## rhombohedral intermetallic Nb3Cr3Ga2 in R32
DFT (PBE) results
remark: doubtful: it includes the strain energy of another functional's geometry
energy of mixing from Cr3Ga and Nb3Ga in the Pm-3n structure: 69.83 meV/atom